DFT results

Task: estimate the r²SCAN result for Ca₂PdCuAl₄ in #38.
Answer: a-axis length 7.179 angstrom, unit-cell edge length b 4.159 angstrom and c 10.47 angstrom

Task: estimate the rVV10 result for Se substituting for S (3-fold site) in LiMn3S4F2 in P-3m1 (1 in 12).
Answer: a-axis length 3.443 angstrom, c 15.87 angstrom, mean dopant–neighbour distance over the 3 closest atoms 2.506 angstrom and relative change in mean atomic volume 1.128 %

Task: estimate the r²SCAN result for InGa₃Al₂P₆ in #21.
Answer: a-axis length 5.545 angstrom, unit-cell edge length b 16.59 angstrom and c 5.531 angstrom

Q: What does PBEsol give for Na2MnSnO4 in P2/m?
A: The a-axis length is 5.543 angstrom, the unit-cell edge length b is 3.168 angstrom and the c is 5.734 angstrom.